Relaxed structures from a DFT study of the aqueous cleavage of the B-O bond of B(OH)2-OSi(OH)3 (a cluster model of borosilicate glass) by HCl; 3 further explicit waters, its parts already together

They can include metastable forms and fragments. Learned potentials proposed many of the starting structures.

The products' complex (1 B, 1 Cl, 12 H, 9 O and 1 Si atoms, singlet), relaxed in B3LYP-D4 in a continuum of water:
24
pbc="F F F"
O 2.487 -3.344 1.209
Si 1.504 -2.117 0.764
O 0.701 -2.481 -0.638
O 2.495 -0.839 0.582
O 0.337 -1.862 1.868
B -0.317 1.557 0.799
O 1.011 1.388 0.305
O -1.38 1.309 -0.262
Cl -0.629 3.425 1.295
O -1.335 2.815 -2.375
O -0.528 0.685 1.905
O -1.606 -1.082 -1.128
H 2.149 -4.251 1.19
H 1.219 -2.636 -1.444
H 2.029 0.031 0.467
H 1.202 1.921 -0.479
H -1.345 1.914 -1.076
H -1.446 0.331 -0.585
H -0.459 2.832 -2.795
H -1.529 3.744 -2.169
H -2.317 -1.551 -0.664
H -1.41 0.773 2.292
H -0.039 -0.943 1.912
H -0.792 -1.62 -0.974

An intermediate (1 B, 1 Cl, 12 H, 9 O and 1 Si atoms, singlet), relaxed in B3LYP-D4 in a continuum of water:
24
pbc="F F F"
O -2.944 0.522 0.099
Si -1.55 0.906 0.846
O -0.724 2.097 0.047
O -2.036 1.402 2.325
O -0.492 -0.306 0.946
B -0.045 -1.454 0.237
O -0.851 -2.612 0.264
O 0.208 -1.156 -1.253
Cl -2.359 -0.732 -2.656
O 2.991 0.139 0.576
O 1.356 -1.754 0.811
O 1.406 1.155 -1.387
H -2.864 0.132 -0.809
H -1.18 2.928 -0.155
H -1.371 1.707 2.959
H -1.313 -2.707 1.109
H 0.736 -0.305 -1.41
H -0.658 -1.067 -1.785
H 2.058 -0.975 0.754
H 2.551 0.664 -0.135
H 3.009 0.714 1.358
H 1.759 -2.568 0.463
H 1.627 1.581 -2.23
H 0.685 1.689 -0.972
